First-principles data

compound, space group, case, method, result
HfScZr6, No. 38, "Nb_Hf defect, 1/4 substitution", r2SCAN, ΔE_sub 0.55 eV
CdSn2Te3, No. 139, -, LDA, DOS within ~0.4 eV of EF 0.233 states/eV per atom
AuMgSc, No. 189, -, r2SCAN, DOS within ~0.4 eV of EF 0.767 states/eV per atom
Al4Ge2Y3, No. 157, "neutral Al_Ge defect, 27-atom supercell, elemental reference states", r2SCAN, E_form 0.80 eV
Hf2NbSi8Ti, No. 6, "Sc_Hf defect (site 1 of 2), 1/4 substitution", MACE-MPA-0 (machine-learned potential), ΔE_sub 0.05 eV
AlCo2SbTa2(110) surface, No. 122, film 10.2 angstroms in thickness, r2SCAN, conduction band minimum below the vacuum level 4.31 eV
Fe7Ni2, -, "(0001) film, about 7 Å thick ({111} on the underlying cubic axes), with Ru for the outermost Fe", r2SCAN, computed band gap 0.00 eV
AsFrNa2S4(100) surface, No. 121, film 3.6 angstroms in thickness, HSE06, surface energy σ 0.25 J/m²